Simulation summary

LAK on r2SCAN geometries gives GaSb:C (F-43m, N_C = 2.7×10²⁰ cm⁻³, 1.56% of Sb sites) (periodic array of neutral dopants, at the undoped r2SCAN+rVV10 lattice, no spin-orbit coupling) (remark: the same calculation in HSE06 missed its lab check) a Burstein–Moss shift ΔE<sub>BM</sub> (undoped host, rigid bands, same hole concentration) of 0.319 eV, a hole optical mass from rigid-band filling of the pure host to the same carrier concentration of 0.310 m₀ and an unscreened ħω_p (undoped host, rigid bands, same hole concentration) of 1.10 eV.